Computed values

DFT (r2SCAN) run on ZnSc6N4 (space group I4/mmm), (112) surface finished: surface energy = 1.38 J/m2
r²SCAN+U run on BaZrS3 (space group P63/mmc) finished: density = 4.17 g/cm³, energy above competing phases = 44 meV/atom
DFT (r2SCAN) run on Ir2Pt6BeSi3 (space group Cmmm), (0 2 1) facet finished: surface energy = 1.95 J/m2
hybrid DFT (HSE06) run on K3NaCa(CN2)3 (space group R-3m), temperature: 300 finished: lattice thermal conductivity along c at 300 K by the Boltzmann equation in HSE06 = 1.28 W/(m K)
HSE06+D3 run on SOF2 (space group P21) finished: energy of formation = -1.59 eV/atom
DFT (r2SCAN) run on MgZnS2 (space group P3m1) finished: shear modulus = 26 GPa, Young's modulus = 69 GPa
DFT (r2SCAN) run on Zr2Co2GeTe (space group R3m) finished: bulk modulus = 147 GPa
r²SCAN+rVV10 run on GaGe2SbTe6 (space group P-31c) finished: lattice thermal conductivity along a at 300 K by the Boltzmann equation in r2SCAN = 1.70 W/(m K), lattice thermal conductivity along b at 300 K by the Boltzmann equation in r2SCAN = 1.70 W/(m K), lattice thermal conductivity along c at 300 K by the Boltzmann equation in r2SCAN = 0.73 W/(m K), free path beyond which half of the heat is carried at 300 K by the Boltzmann equation in r2SCAN = 37.1 nm, mean lattice thermal conductivity with one isotope of each element at 300 K by the Boltzmann equation in r2SCAN = 1.38 W/(m K), share of the heat-carrying phonons' scattering that is by four-phonon collisions at 300 K by the Boltzmann equation in r2SCAN = 5.0 %
DFT (r2SCAN) run on Sc3SiTe2 (space group P-3m1) finished: density = 4.82 g/cm³, energy above competing phases = 42 meV/atom, cohesive energy = 4.71 eV/atom, states at Fermi level = 0.40 per eV per atom
hybrid DFT (HSE06) run on Dy6ReO12 (space group R-3) (remark: 4f levels left out) finished: calculated least direct gap = 1.72 eV
Boltzmann equation in r²SCAN run on Zn2Pt2SnO8 (space group Pm) finished: share of the lattice thermal conductivity that is tunnelling between modes at 300 K by the Boltzmann equation in r2SCAN = 1.98 %, ratio of the lattice thermal conductivity in r2SCAN at 300 K in the best direction to that in the worst = 3.6, lattice thermal conductivity in r2SCAN at 300 K in the worst direction = 7.91 W/(m K), mean width of the phonons, as a share of their frequency, in r2SCAN at 300 K = 0.9 %, mean lattice thermal conductivity at 300 K by the Boltzmann equation in r2SCAN = 16.12 W/(m K)
HISS run on GaP3N6 (space group P-1) finished: calculated band gap by HISS = 6.28 eV, calculated excess of the least direct gap over the band gap by HISS = 0.17 eV
DFT (r2SCAN) run on K2(NO3)(N3) (space group Pmc21) finished: electronic permittivity by r2SCAN = 2.40
r²SCAN+rVV10 run on NaSiB6 (space group Imma) finished: volume = 9.4 Å³/atom
DFT (r2SCAN) run on ReRuB2 (space group P-6m2), (10-10) facet finished: surface energy = 2.89 J/m2
DFT (r2SCAN) run on CaCu2 (space group P63/mmc) finished: net moment = 0.00 μB/atom
r²SCAN+rVV10 run on BaMn2Te6 (space group I4/mmm) finished: contrast of the reflectance between polarisations at 633 nm = 66 points
DFT (r2SCAN) run on Fe3Co9Si4 (space group Cmmm) finished: volume = 10.8 Å³/atom
DFT (r2SCAN) run on KLiLaTaO5 (space group P4/nmm) finished: energy of formation = -3.03 eV/atom
r²SCAN+rVV10 run on (Se6)(Te3Se3) (space group R3), (3-2-12) facet finished: surface energy = 0.24 J/m2
DFT (r2SCAN) run on V7Si2N10 (space group P63/mmc) (remark: the magnetic order is undecided) finished: net moment = 0.03 μB/atom
hybrid DFT (HSE06) run on double perovskite Ba2MgTeO6 finished: net moment = 0.00 μB/atom
DFT (PBEsol) run on Y3C2S (space group P63/mmc) finished: volume = 17.7 Å³/atom
DFT (r2SCAN) run on Fe2GaAs2 (space group Pm) finished: lowest plasma frequency of any direction = 1.55 eV, highest plasma frequency of any direction = 2.02 eV, plasma frequency along a = 1.56 eV, plasma frequency along b = 2.02 eV, plasma frequency along c = 1.85 eV, root-mean-square Fermi velocity = 2.38 10⁵ m/s
hybrid DFT (HSE06) run on Ga9Al3O17 (space group R3m) finished: calculated least direct gap = 4.12 eV
r²SCANh run on BiTa7O19 (space group P-6c2) finished: net moment = 0.00 μB/atom
DFT (r2SCAN) run on ZnSnN2 (space group Pmc21), (0 1 0) facet finished: semilocal ionisation energy = 5.64 eV, semilocal electron affinity = 5.18 eV
r²SCAN+rVV10 run on CaHf3S6 (space group C2/m) finished: spin polarisation of the current, negative for the minority spin = 0.00 %, root-mean-square Fermi velocity = 6.01 10⁵ m/s, lowest plasma frequency of any direction = 1.48 eV, resistivity times mean free path = 21.5 10⁻¹⁶ Ω m², resistivity times mean free path, along the best axis = 14.7 10⁻¹⁶ Ω m², resistivity times mean free path, along the worst axis = 130.9 10⁻¹⁶ Ω m²
r²SCAN+U run on MnIn2O4 (space group Fd-3m) finished: net moment = 0.00 μB/atom
strained cells' stresses (r²SCAN) run on HgCd2ZnSb4 (space group I212121) finished: longitudinal modulus, as AMSET was given it = 36 GPa
DFT (r2SCAN) run on Be4TeSe3 (space group P-43m) finished: volume = 18.5 Å³/atom
r²SCAN, intrinsic part, bands filled at 300 K run on LaCu3Au2 (space group P6/mmm) finished: spin Hall conductivity in r2SCAN = 268 ħ/e S/cm, spin Hall conductivity in r2SCAN with the spin along its own flow = 33 ħ/e S/cm